Computed values

- 4H-SiC [P6₃mc], Cᵢ-Sc_{Si} pair, 4H polytype, charge +1, Cs symmetry, atom: the defect's C, with 1 C, 1 Si and 1 Sc as neighbours: r2SCAN highest single-atom vibrational wavenumber with all other atoms frozen 1280 1/cm, second-highest vibrational wavenumber from the single-atom partial Hessian (all other atoms frozen) 596 1/cm, single-atom vibrational frequency in the softest direction with all other atoms frozen 372 1/cm